Simulation summary

| Compound | Symmetry | Case | Functional | Remark | Result |
|---|---|---|---|---|---|
| gas-phase dissociative ionization e⁻ + Cu(OH)(Me-amd) → Cu(Me-amd) + OH⁺ + 2 e⁻ | - | Me-amd: N,N'-dimethylacetamidinato | B2GP-PLYP-D3(BJ)//ωB97X-D3(BJ) | not checked against measurements; the double hybrid and the other functionals disagree | thermochemical onset at 0 K 15.54 eV |
| SiH3 adsorbed on the clean Mo(110) surface | - | coverage 0.89 per nm², reacted: split into SiH (on Mo) and 2 × H (on Mo), 2 Si-H bonds opened | rev-vdW-DF2 | the same calculation in r2SCAN+rVV10 missed its lab check; other products may be lower | reactive adsorption energy E_ads vs. gas-phase adsorbate (more negative = stronger binding) -4.57 eV |
| reaction [TaO(OH)3(H2O)2] + C10H16N2O8 ⇌ [Ta(C10H12N2O8)(OH)(H2O)] + 4 H2O in aqueous solution | - | ligand, in any protonation state: ethylenediaminetetraacetate | ωB97M-V/SMD//B3LYP-D4 with 12 explicit outer waters | not checked against measurements, and ωB97M-V/SMD's mean absolute error on binding constants is 1.8 log units | logarithm of the equilibrium constant (log_10 K) at 25 °C 14.1; standard reaction Gibbs energy at 25 °C -80.7 kJ mol⁻¹ |
| Si (silicon) | - | C-Co pair (C_{Si}–Co_{i}), charge 0, C2v symmetry, local vibrational mode: the 3rd highest of 3 found about its light atoms | r²SCAN | further local modes may be missing | harmonic vibrational wavenumber 595 cm⁻¹; ω_harm (64-site cell, 1 k-point) 592 cm⁻¹; vibrational frequency in the harmonic approximation with the defect's C labelled as ¹³C rather than ¹²C 577 cm⁻¹ |
| HfZrO4 (HZO) | Cmmm, orthorhombic | Fe replacing Hf (FeHf) | HSE06 | less sure for a partly filled d or f shell; the host's gap may be too narrow; this method missed its lab check | (-/2-) thermodynamic transition level above the valence band edge 3.05 eV; (-/2-) thermodynamic transition level below the conduction band edge 2.27 eV |
| Si-rich hydrogenated amorphous silicon nitride (a-SiN:H, 13 at.% H, Si52N56H16 supercell) | - | reaction Si-N + H2 → Si-H + H-N of one molecule with one Si-N bond, at one 1.79 Å bond picked for a low product, with the attacked Si bonded to 3 N and 1 Si, and the leaving N to 3 Si at angles of 111° and 128° to the bond | r2SCAN on r2SCAN+rVV10 geometries | the same calculation in r2SCAN+rVV10 missed its lab check on reaction energies; the glass is a bond-switching model | ΔE_r with respect to the isolated gas molecule and the empty glass host (exothermic if < 0) -0.64 eV |
| vacancy-compensated Mg-doped Pca2₁ ZrO2, Mg on 3.12% of cation sites and vacancies on 1.56% of O sites | - | (001) film at -3% biaxial strain, one quasi-random Zr31MgO63 cell, uniform polarization reversal with oxygen crossing the cation planes, through Pbcm | r²SCAN | not checked against measurements | activation barrier for ferroelectric switching 98.5 meV per formula unit; E_reversed − E_initial (dopants fixed in place) -0.1 meV per formula unit; P_s = ΔP/2 along the c axis 63.6 μC/cm² |
| W_6 on clean β-Si3N4(0001) | - | lowest form found, unreacted with the surface | PBEsol | the same calculation in r2SCAN+rVV10 missed its lab check; an atom lies within the surface; rests on an intact structure that is metastable against reacting with the surface; the surface is metastable, as it has a lower form | energy cost of splitting off one atom as an isolated adatom -0.07 eV |
| aqueous cleavage of the Hf-N bond of Hf(NH2)3-NHHf(NH2)3 (a cluster model of a nitrogen-rich nitride of Hf) by H3PO4 | - | 3 further explicit waters, etchant at 1 mol/L, a path on which the metal first binds the new group | ωB97M-V/C-PCM//B3LYP-D4 | this method missed its lab check; includes the metal's uptake of water; the metal may hold too few waters; forms with a further bridge, which can be much lower, were left out | ΔG of INT3 vs. separated reactants (bond intact, new ligand other than H2O on the metal, 25 °C) -579.2 kJ mol⁻¹; ΔG‡ of TS4 (H transfer) measured from the separated reactants at 25 °C -550.6 kJ mol⁻¹; Gibbs energy of the fourth intermediate relative to the separated reactants (with the bond whole and a new group other than water on the metal, 25 °C) -566.1 kJ/mol; Gibbs free energy at 25 °C of the fifth transition structure (breaking Hf–N bond) referenced to the infinitely separated reactants -510.2 kJ mol⁻¹; Gibbs free energy of the product complex relative to the separated reactants at 25 °C -508.7 kJ mol⁻¹ |
| WC (tungsten carbide) | P-6m2, hexagonal | O randomly substituted for C, 2.9 per 100 lattice sites, or 6% of the C sites | LDA on PBEsol geometries | - | N(E_F) 0.090 states/(eV atom) |
| low-density non-crystalline InGaZnO4 (mass density 5.24 g/cm³) | - | Ga atom (bonded to 4 O at 1.83 to 1.90 Å), defect-free, quenched sample 5 | LAK on r2SCAN geometries | such values missed their lab check; a learned potential made the glass | ⁷¹Ga NMR quadrupolar coupling parameter C_Q 11.8 MHz |
| wurtzite AlN with Sc on 29.2% of the cation sites | - | stress-free, one quasi-random Al34Sc14N48 cell, uniform polarization reversal through the layered hexagonal structure | r²SCAN | the same calculation in r2SCAN+rVV10 missed its lab check; real films switch at far lower fields | intrinsic E_c from the steepest slope of the path (forward) 16.5 MV/cm; E_c,int from the path's maximum slope, backward direction 16.2 MV/cm |
| vacancy-compensated Ga-doped Pca2₁ ZrO2, Ga on 6.25% of cation sites and vacancies on 1.56% of O sites | - | (001) film at 0% biaxial strain, one quasi-random Zr30Ga2O63 cell | r2SCAN+rVV10 | - | ρ 5.975 g cm⁻³; effective polar phonon wavenumber 280 cm⁻¹ |
| Hf(OEt)4 adsorbed on amorphous Al2O3 with 7.2 OH per nm² | - | coverage 0.45 per nm², intact | r2SCAN+rVV10 | one small patch, and a learned potential made the glass; the surface is metastable, as it has a lower form; a bond of the surface opens | deformation energy of the surface 1.30 eV; adsorbate contribution to the deformation energy 2.14 eV; interaction energy of the deformed adsorbate and surface -6.29 eV; change in nonlocal dispersion energy on adsorption -0.79 eV |
| P2* → 2 P* on Si-terminated tetragonal WSi2(112) | - | - | optB88-vdW//rev-vdW-DF2 | the same calculation in rev-vdW-DF2 missed its lab check; the surface itself rearranges | forward activation barrier from the adsorbed reactant 0.37 eV |
| 4-formula-unit SrTiO3 perovskite supercell with 1 Ba substituted for Sr | - | (001) film at +2% biaxial strain, space group Pmm2, pseudocubic axes a ≤ b | PBEsol on r2SCAN+rVV10 geometries | not checked against measurements; functionals give different space groups; for one orientation of the dopants | site-averaged aa component of the Ti Born effective charge tensor 6.01 e; average Born dynamical charge of Ti along b 6.01 e; mean Born effective charge Z*_cc of Ti 7.06 e; site-averaged aa component of the O Born effective charge tensor -2.89 e; average Born dynamical charge of O along b -2.89 e; mean Born effective charge Z*_cc of O -3.21 e |
| reaction MoCl5* + SiH3* → MoCl4* + SiH3Cl* on Si-terminated hexagonal MoSi2(10-11) | - | - | RPBE//rev-vdW-DF2 | the surface itself rearranges; close to its periodic image, so may depend on the cell's size; only an estimate, as no saddle converged | activation energy relative to the separately adsorbed reactants 1.29 eV |
| an interstitial H2 molecule in amorphous In-Ga oxide (In:Ga = 1:5) | - | mean over sites beside voids, Fermi level at the conduction band minimum, against H2 gas | HSE06 | a learned potential made the glass; not checked against measurements | ΔE_f of undissociated H2 in the 0 charge state 0.26 eV |
| AlN (aluminum nitride) | - | Zn replacing Al (ZnAl), net spin 1 μB at charge 0 and 0 μB at charge -1 | DD-r2SCAN | such values missed their lab check | emission bandwidth at 0 K for electron capture by a center of charge 0 0.54 eV; photoluminescence linewidth at 0 K for recombination of a valence-band hole with the defect in charge state -1 0.44 eV |
| AlN:Mg,Ti (12.5 and 12.5 cat%, respectively), layered hexagonal structure with the layers fixed flat | - | stress-free, one quasi-random Al36Mg6Ti6N48 cell | PBEsol | not checked against measurements | energy relative to the wurtzite-type (B4) structure 67.3 meV per formula unit |
| gaseous ZrCl4 | - | from the crystal with space group P2/c, 2 formula units per primitive cell | rev-vdW-DF2 | - | electric dipole moment 0.00 D; lowest harmonic vibrational wavenumber 95 cm⁻¹ |
| SrTiO3 perovskite (2 Gd_Sr + 1 Sr vacancy per 8 f.u.) | - | lowest arrangement found, stress-free, space group Pmm2 | HSE06 on r2SCAN+rVV10 geometries | not checked against measurements; 4f levels left out | theoretical bandgap 3.46 eV |
| amorphous In-Ga-Zn oxide (In:Ga:Zn = 5:1:3) | - | In atom (bonded to 6 O; 3.86 Å from the defect) at an O vacancy holding one H (charge -1; as H on metal; the missing O was bonded to 2 In, 1 Ga and 1 Zn; nearest metals In at 1.8 Å, In at 1.9 Å, In at 2.7 Å, In at 3.3 Å and Ga at 3.6 Å) | HSE06 on r2SCAN geometries | such values missed their lab check, which had only other elements; a learned potential made the glass; it may ionize in a larger cell; metals trap two of the electrons, and in HSE06 such forms are almost never as stable as charge +1 | ¹¹⁵In NQCC (C_Q) 233 MHz |
| hydroxylated cubic bixbyite Y2O3(111) at a bridging OH coverage of 3.1 per nm² | - | band of the O-H stretch of OH bonded to three Y (6 modes per cell), 1.9 nm² cell | r2SCAN+rVV10 | such values missed their lab check in r2SCAN+rVV10 | lowest harmonic frequency in the band 3806 cm⁻¹; harmonic wavenumber of the highest mode in the band 3812 cm⁻¹ |
| bare (001) surface of C54-TiSi2 | - | C atom (in C3H9Si; bonded to 3 H and Si; one of 2 alike) of reacted SiHMe3 (split into C3H9Si (on Si and Ti) and H (on Si and Ti)), coverage 0.64 per nm² | RPBE ΔSCF on r2SCAN+rVV10 geometries | its lab check passed, but had no case like this; the thin slab distorts; the surface is metastable, as it has a lower form; other products may be lower | C 1s core-level binding energy (CLBE, Fermi-level reference, aligned to one measured peak) 284.46 eV |
| 7-cation-layer α-Ga2O3(11-20) slab (corundum, R-3c) in vacuum | - | indexed on a 5.0 × 5.0 × 13.4 Å cell, bare | r2SCAN+rVV10 | not checked against measurements; the k-mesh can miss a band edge | χ (bulk CBM, two-surface average) 4.86 eV |
| gas-phase reaction SiMe3(NMe2) + H2O → SiMe3(OH) + HNMe2 | - | - | ωB97M-V//PBE0-D3(BJ) | not checked against measurements | reaction enthalpy at 298 K -44.6 kJ mol⁻¹; ΔG_r at 298 K and 1 bar -51 kJ mol⁻¹; ΔG_r at 500 K and 1 bar -57 kJ mol⁻¹; ΔG_r at 700 K and 1 bar -62 kJ mol⁻¹ |
| 4H-silicon carbide | - | Ni interstitial (Ni_{i}) | G₀W₀@r2SCAN + r2SCAN relaxation energies | a lower state may be missing; less sure for a partly filled d or f shell; the host's gap may be too narrow; not converged with the cell's size; not checked against measurements | (+/0) thermodynamic transition level above the valence band edge 0.65 eV |
| 180° domain wall parallel to (10-10) in Al0.870Sc0.130N (wurtzite, P6_3mc) | - | the zigzag inversion boundary IDB*, one random arrangement of 216 sites | r2SCAN+rVV10 | - | mean bond length d_av of Al away from the domain wall 1.898 Å; mean bond length d_av of Sc away from the domain wall 2.058 Å; mean Al bond length at the domain wall 1.892 Å; mean Sc bond length at the domain wall 2.064 Å |
| amorphous oxide with a metal composition of In:Ga:Zn = 2:1:3 | - | Ga atom (neighbours O at 1.81, 1.86, 2.09 and 2.10 Å; nearest metal Zn at 2.92 Å; 1.85 Å from the defect) with the most spin in its sphere at an O vacancy (charge +1; the missing O was bonded to 2 In, 1 Ga and 1 Zn; nearest metals Ga at 1.8 Å, In at 2.3 Å, In at 2.4 Å, Zn at 2.5 Å and Ga at 3.2 Å) | HSE06 on r2SCAN geometries | a learned potential made the glass; it may ionize in a larger cell; this form is never the stable one in HSE06 | local s spin magnetization inside the PAW sphere 0.057 electrons; p component of the local spin magnetization in the PAW sphere 0.053 electrons; spin-up minus spin-down d occupation in the atom's PAW sphere 0.012 electrons |
| gaseous P(OEt) | - | name: ethoxophosphorus | PBE0-D3(BJ)//ωB97X-D3(BJ) | the singlet is spin-contaminated, so the true gap is probably about twice this | electronic energy of the singlet state with respect to the triplet state 0.25 eV |
| amorphous oxide with a metal composition of In:Ga:Zn = 2:1:2 | - | H atom (neighbours Ga at 1.75 Å (which has 4 O), Ga at 1.87 Å (4 O); nearest O at 2.56 and 2.60 Å) at an O vacancy holding one H (charge 0; as H on metal; the missing O was bonded to 2 In and 1 Ga; nearest metals Ga at 1.6 Å, In at 1.8 Å, In at 3.2 Å, Ga at 3.2 Å and Zn at 3.5 Å) | LAK on r2SCAN geometries | a learned potential made the glass; this form is never the stable one in HSE06 | local s spin magnetization inside the PAW sphere 0.027 electrons |